DFT results

| crystal | system | functional | remark | result |
|---|---|---|---|---|
| Zr(cyclo[C(CH3)CHCCHCH]) adsorbed on Al-terminated D023-ZrAl3(110) | - | r²SCAN+rVV10//rev-vdW-DF2 | the same calculation in rev-vdW-DF2 missed its lab check | E_form (ref. Zr(s), CH₄(g), H₂(g)) 5.41 eV |
| surface reaction Si₃H₈* + I* ⟶ SiH₃SiH₂SiH₂* + HI* over Si-terminated NbSi₂(101̄2) with 5.2 nm⁻² of preadsorbed I | 1.53 nm² cell | r²SCAN+rVV10//rev-vdW-DF2 | not checked against measurements; an adsorbed state may be short-lived; the layer rearranges into a higher form than its reference, and a lower one may exist | energy of reaction with all species adsorbed separately 0.54 eV |
| TS geometry for migration of atomic carbon into Mo(111) | 1.9 C atoms/nm², between its most stable site up to 2.15 Å deep and that 2.15 to 4.3 Å deep | rev-vdW-DF2 | - | maximum host-atom displacement Δr_max 0.38 angstrom; host-lattice distortion energy E_dist 1.76 eV |
| H_i near the o-HfO₂(100)/a-SiO₂ interface | 1.9 Å into the amorphous SiO2 from interface 1, bonded to 1 O at charge +1, bonded to 1 Si at charge -1 | HSE06 | one site in one model | spin-only total magnetic moment of the supercell, charge state +1 0.00 Bohr magnetons; shortest bond distance from the H atom, to a neighbouring O, charge state +1 0.964 angstrom; q_IAO(H), charge state +1 0.42 e |